{"compound": "CdMg₂O₃", "space_group": "#139", "method": "PET-OMAD-S (machine-learned potential)", "mean lattice thermal conductivity at 300 K [W/(m K)]": 5.492, "lattice thermal conductivity across the c axis at 300 K [W/(m K)]": 6.630, "lattice thermal conductivity along the c axis at 300 K [W/(m K)]": 3.217, "mean lattice thermal conductivity at 300 K with a single isotope of each element [W/(m K)]": 5.559}
{"compound": "Al₂B₃N₅", "space_group": "#44", "method": "PET-OMat-S+D3(BJ) (machine-learned potential)", "mean lattice thermal conductivity at 300 K [W/(m K)]": 92.79, "mean lattice thermal conductivity at 300 K with a single isotope of each element [W/(m K)]": 95.98}
{"compound": "Mg2SeTe", "space_group": "R-3m", "system": "-0.5% uniaxial strain along [1-100]", "method": "r2SCAN meta-GGA", "remark": "doubtful: the differences between the cells may be largely numerical noise or rounding", "mean lattice thermal conductivity at 300 K [W/(m K)]": 2.584, "mean lattice thermal conductivity at 300 K with a single isotope of each element [W/(m K)]": 2.617}
{"compound": "Ga₇InSb₈", "space_group": "#216", "method": "PET-OMat-S (machine-learned potential)", "mean lattice thermal conductivity at 300 K [W/(m K)]": 14.11, "mean lattice thermal conductivity at 300 K with a single isotope of each element [W/(m K)]": 14.25, "lab value": "Ga0.875In0.125Sb (alloy, F-43m): thermal conductivity 0.08 W/(cm K) (polycrystal, 300 K)"}
{"compound": "Zn₇MgS₇Se", "space_group": "#156", "method": "PET-OMAD-S (machine-learned potential)", "mean lattice thermal conductivity at 300 K [W/(m K)]": 13.39, "lattice thermal conductivity across the c axis at 300 K [W/(m K)]": 15.21, "lattice thermal conductivity along the c axis at 300 K [W/(m K)]": 9.741, "mean lattice thermal conductivity at 300 K with a single isotope of each element [W/(m K)]": 14.34}
{"compound": "chalcopyrite NaPN₂", "space_group": "#122", "method": "PET-OMat-S+D3(BJ) (machine-learned potential)", "mean lattice thermal conductivity at 300 K [W/(m K)]": 15.56, "lattice thermal conductivity across the c axis at 300 K [W/(m K)]": 17.17, "lattice thermal conductivity along the c axis at 300 K [W/(m K)]": 12.34, "mean lattice thermal conductivity at 300 K with a single isotope of each element [W/(m K)]": 15.56}
{"compound": "SnSi7", "space_group": "P-43m", "method": "r2SCAN meta-GGA", "mean lattice thermal conductivity at 300 K [W/(m K)]": 49.76, "mean lattice thermal conductivity at 300 K with a single isotope of each element [W/(m K)]": 55.55}
{"compound": "Zn₃CdS₄", "space_group": "#115", "method": "PET-OMat-S+D3(BJ) (machine-learned potential)", "mean lattice thermal conductivity at 300 K [W/(m K)]": 12.44, "lattice thermal conductivity across the c axis at 300 K [W/(m K)]": 13.73, "lattice thermal conductivity along the c axis at 300 K [W/(m K)]": 9.867, "mean lattice thermal conductivity at 300 K with a single isotope of each element [W/(m K)]": 13.32}
{"compound": "SrCaO2", "space_group": "R-3m", "method": "DFT (PBEsol)", "remark": "doubtful", "mean lattice thermal conductivity at 300 K [W/(m K)]": 7.672, "lattice thermal conductivity across the c axis at 300 K [W/(m K)]": 7.727, "lattice thermal conductivity along the c axis at 300 K [W/(m K)]": 7.561, "mean lattice thermal conductivity at 300 K with a single isotope of each element [W/(m K)]": 7.718}
{"compound": "K2LiGaF6", "space_group": "Fm-3m", "method": "r2SCAN meta-GGA", "mean lattice thermal conductivity at 300 K [W/(m K)]": 2.491, "mean lattice thermal conductivity at 300 K with a single isotope of each element [W/(m K)]": 2.496}
{"compound": "LiHfPtAl", "space_group": "F-43m", "method": "r2SCAN meta-GGA", "mean lattice thermal conductivity at 300 K [W/(m K)]": 18.65, "mean lattice thermal conductivity at 300 K with a single isotope of each element [W/(m K)]": 19.08}
{"compound": "AlGa₂As₃", "space_group": "#156", "method": "PET-MAD-S 1.6+D3(BJ) (machine-learned potential)", "mean lattice thermal conductivity at 300 K [W/(m K)]": 35.50, "lattice thermal conductivity across the c axis at 300 K [W/(m K)]": 38.09, "lattice thermal conductivity along the c axis at 300 K [W/(m K)]": 30.32, "mean lattice thermal conductivity at 300 K with a single isotope of each element [W/(m K)]": 36.06}
{"compound": "B2AsP", "space_group": "P3m1", "system": "3 + 3 superlattice", "method": "r2SCAN meta-GGA", "mean lattice thermal conductivity at 300 K [W/(m K)]": 298.5, "lattice thermal conductivity across the c axis at 300 K [W/(m K)]": 397.6, "lattice thermal conductivity along the c axis at 300 K [W/(m K)]": 100.2, "mean lattice thermal conductivity at 300 K with a single isotope of each element [W/(m K)]": 322.2}
{"compound": "Al₂SrTe₄", "space_group": "#97", "method": "PET-OMAD-S (machine-learned potential)", "mean lattice thermal conductivity at 300 K [W/(m K)]": 1.396, "lattice thermal conductivity across the c axis at 300 K [W/(m K)]": 0.908, "lattice thermal conductivity along the c axis at 300 K [W/(m K)]": 2.370, "mean lattice thermal conductivity at 300 K with a single isotope of each element [W/(m K)]": 1.407}
{"compound": "Al₃PAs₂", "space_group": "#156", "system": "ε_[11̄00] = -1%, uniaxial", "method": "PET-OMAD-S (machine-learned potential)", "mean lattice thermal conductivity at 300 K [W/(m K)]": 42.54, "lattice thermal conductivity across the c axis at 300 K [W/(m K)]": 47.19, "lattice thermal conductivity along the c axis at 300 K [W/(m K)]": 33.25, "mean lattice thermal conductivity at 300 K with a single isotope of each element [W/(m K)]": 42.54}
{"compound": "anatase HfO₂", "space_group": "#141", "method": "r2SCAN meta-GGA", "remark": "doubtful: two programs disagree under PBEsol", "mean lattice thermal conductivity at 300 K [W/(m K)]": 18.81, "lattice thermal conductivity across the c axis at 300 K [W/(m K)]": 23.25, "lattice thermal conductivity along the c axis at 300 K [W/(m K)]": 9.930, "mean lattice thermal conductivity at 300 K with a single isotope of each element [W/(m K)]": 18.89, "lab value": "HfO2 (phase not stated): thermal conductivity 1.14 W/(m K) (298 to 698 K), thermal conductivity 1.73 W/(m K) (ceramic)"}
{"compound": "LaKO₂", "space_group": "#166", "system": "at 7.5 GPa", "method": "PET-MAD-S 1.6 (machine-learned potential)", "mean lattice thermal conductivity at 300 K [W/(m K)]": 9.427, "lattice thermal conductivity across the c axis at 300 K [W/(m K)]": 11.13, "lattice thermal conductivity along the c axis at 300 K [W/(m K)]": 6.023, "mean lattice thermal conductivity at 300 K with a single isotope of each element [W/(m K)]": 9.464}
{"compound": "ZnBe₃Se₄", "space_group": "#215", "system": "at 4 GPa", "method": "PET-OMAD-S (machine-learned potential)", "mean lattice thermal conductivity at 300 K [W/(m K)]": 33.19, "mean lattice thermal conductivity at 300 K with a single isotope of each element [W/(m K)]": 38.28}
{"compound": "CdHg₂STe₂", "space_group": "#8", "method": "r2SCAN meta-GGA", "remark": "doubtful", "mean lattice thermal conductivity at 300 K [W/(m K)]": 0.606, "mean lattice thermal conductivity at 300 K with a single isotope of each element [W/(m K)]": 0.607}
{"compound": "Sc2YAl2N5", "space_group": "R-3m", "method": "DFT (PBEsol)", "remark": "doubtful: the k-mesh, or the interpolation on it, may be too coarse", "mean lattice thermal conductivity at 300 K [W/(m K)]": 9.537, "lattice thermal conductivity along the c axis at 300 K [W/(m K)]": 7.237, "mean lattice thermal conductivity at 300 K with a single isotope of each element [W/(m K)]": 9.539}
{"compound": "Cd₂MgS₃", "space_group": "#119", "system": "ε_[001] = +0.5%, uniaxial", "method": "PET-OMAD-S (machine-learned potential)", "mean lattice thermal conductivity at 300 K [W/(m K)]": 9.024, "lattice thermal conductivity across the c axis at 300 K [W/(m K)]": 9.693, "mean lattice thermal conductivity at 300 K with a single isotope of each element [W/(m K)]": 9.274}
{"compound": "ZnMgSe₂", "space_group": "#115", "system": "+2.25% [100]/[001] shear strain", "method": "r2SCAN meta-GGA", "mean lattice thermal conductivity at 300 K [W/(m K)]": 14.53, "lattice thermal conductivity across the c axis at 300 K [W/(m K)]": 15.29, "lattice thermal conductivity along the c axis at 300 K [W/(m K)]": 13.01, "mean lattice thermal conductivity at 300 K with a single isotope of each element [W/(m K)]": 15.49}
{"compound": "AlZn₂AuTe₄", "space_group": "#121", "method": "DFT (PBEsol)", "remark": "doubtful: two programs disagree under PBEsol", "mean lattice thermal conductivity at 300 K [W/(m K)]": 2.323, "lattice thermal conductivity across the c axis at 300 K [W/(m K)]": 2.456, "mean lattice thermal conductivity at 300 K with a single isotope of each element [W/(m K)]": 2.343}
{"compound": "SnLi₂F₆", "space_group": "#162", "method": "PET-MAD-S 1.6 (machine-learned potential)", "mean lattice thermal conductivity at 300 K [W/(m K)]": 4.493, "lattice thermal conductivity across the c axis at 300 K [W/(m K)]": 3.979, "lattice thermal conductivity along the c axis at 300 K [W/(m K)]": 5.520, "mean lattice thermal conductivity at 300 K with a single isotope of each element [W/(m K)]": 4.517}
{"compound": "AlCdSbS", "space_group": "#160", "method": "DFT (PBEsol)", "remark": "doubtful", "mean lattice thermal conductivity at 300 K [W/(m K)]": 8.889, "lattice thermal conductivity across the c axis at 300 K [W/(m K)]": 9.535, "lattice thermal conductivity along the c axis at 300 K [W/(m K)]": 7.598, "mean lattice thermal conductivity at 300 K with a single isotope of each element [W/(m K)]": 9.072}
{"compound": "Sc2CdSe4", "space_group": "Fd-3m", "method": "PET-MAD-S 1.6 (machine-learned potential)", "mean lattice thermal conductivity at 300 K [W/(m K)]": 5.186, "mean lattice thermal conductivity at 300 K with a single isotope of each element [W/(m K)]": 5.253}
{"compound": "zinc-blende BeS", "method": "DFT (PBEsol)", "mean lattice thermal conductivity at 300 K [W/(m K)]": 186.9, "mean lattice thermal conductivity at 300 K with a single isotope of each element [W/(m K)]": 206.9}
{"compound": "Zn₃MgTe₄", "space_group": "#156", "method": "PET-OMat-S (machine-learned potential)", "mean lattice thermal conductivity at 300 K [W/(m K)]": 9.165, "lattice thermal conductivity across the c axis at 300 K [W/(m K)]": 9.935, "lattice thermal conductivity along the c axis at 300 K [W/(m K)]": 7.626, "mean lattice thermal conductivity at 300 K with a single isotope of each element [W/(m K)]": 9.426}
{"compound": "B₃As₂Sb", "space_group": "#119", "system": "at 5 GPa", "method": "PET-OMat-S (machine-learned potential)", "mean lattice thermal conductivity at 300 K [W/(m K)]": 282.5, "lattice thermal conductivity across the c axis at 300 K [W/(m K)]": 342.6, "mean lattice thermal conductivity at 300 K with a single isotope of each element [W/(m K)]": 331.8}
{"compound": "half-Heusler MgLiP", "space_group": "#216", "method": "DFT (PBEsol)", "mean lattice thermal conductivity at 300 K [W/(m K)]": 11.17, "mean lattice thermal conductivity at 300 K with a single isotope of each element [W/(m K)]": 11.54}
{"compound": "CdCN2", "space_group": "R-3m", "method": "DFT (PBEsol)", "mean lattice thermal conductivity at 300 K [W/(m K)]": 6.314, "lattice thermal conductivity along the c axis at 300 K [W/(m K)]": 7.770, "mean lattice thermal conductivity at 300 K with a single isotope of each element [W/(m K)]": 6.365}
{"compound": "β-Ga₂O₃", "system": "at 5 GPa", "method": "r2SCAN meta-GGA", "mean lattice thermal conductivity at 300 K [W/(m K)]": 21.48, "mean lattice thermal conductivity at 300 K with a single isotope of each element [W/(m K)]": 21.74, "lab value": "Ga2O3 (β, C2/m) at ambient pressure: thermal conductivity 0.2 W/(cm K)"}